When substitutional Ba on the Sr site in SrBi2O4 (space group C2/m, no. 12) (1 in 4) is calculated with HISS, the calculated largest energy gap near the Fermi level is 4.247 eV and the calculated electronic gap between occupied and empty levels is 4.247 eV.
When substitutional Cu on the Mg site in SrMg2N2 (space group P4mm, no. 99) (8.33% Cu) is calculated with r2SCAN, the unit-cell edge length a is 3.761 angstrom, the lattice parameter c is 5.710 angstrom, the ⟨dNN⟩ (dopant site, 4-fold coordination) is 2.253 angstrom and the ΔV/V (per-atom volumes) is -0.672 %.
When Sc3SnN2 (space group P6_3/mmc, no. 194) is calculated with r2SCAN, the unit-cell edge length a is 3.260 angstrom and the lattice parameter c is 19.55 angstrom.
When a sheet of Si2Se (space group Cmcm) (3 layers) is calculated with mTASK, the calculated energy gap is 0.77 eV.
When neutral C on the Ge site (site 4 of 4) in SnGe7C2 (space group I-4m2, no. 119) (50-atom cell, from the pure elements) is calculated with HSE06 (remark: doubtful: it includes the strain energy of another functional's geometry), the E_f is 0.19 eV.
We ran PBEsol on a 2D slab of PtV2Te6 and found that its DOS near EF (about ±0.4 eV) is 0.616 states/eV per atom, its DOS spin polarization near EF is -16.40 % and its maximum local spin moment is 0.592 Bohr magnetons.
We ran PBEsol on a LaRhPF(100) slab (space group P4/nmm, no. 129) (9.7 Å film) and found that its IP is 3.83 eV.
We ran r2SCAN on Zr3Co8Ni (space group Cm) and found that its unit-cell edge length a is 8.382 angstrom, its length of lattice vector b is 4.839 angstrom and its lattice parameter c is 8.335 angstrom.
When the (001) surface of In6GaSn2 (space group C2/m) (10.1 Å film) is calculated with r2SCAN (remark: doubtful), the work function φ is 3.87 eV.
We ran rVV10 on a 2D slab of TiSn2TaS8 (space group P2/m, no. 10) (2 layers) (remark: doubtful: the cells may differ in a second way, such as a distortion that only some of them made, so their differences needn't come from the stated change) and found that its cleavage energy is 0.38 J/m².
We ran optB88-vdW on SrPt2Zn4 (space group P42/mnm) and found that its DOS near EF (about ±0.4 eV) is 0.289 states/eV per atom.
When a (001)-oriented film of Au5Cu4 (about 7 Å thick) is calculated with r2SCAN (remark: doubtful), the work function φ is 4.72 eV.